Computed values

HSE06 hybrid DFT run on rutile (TiO2), substitutional Fe impurity at the Ti site (Fe_Ti), charge 0, spin 2, about D2h symmetry, nucleus: Ti with 6 O at 1.93 to 1.99 Å, 2.9 Å from the atom with the most spin, mean of 2 alike (remark: not checked against measurements) finished: quadrupole coupling constant eQV_zz/h for titanium-47 = -23.1 MHz, quadrupole asymmetry parameter = 0.23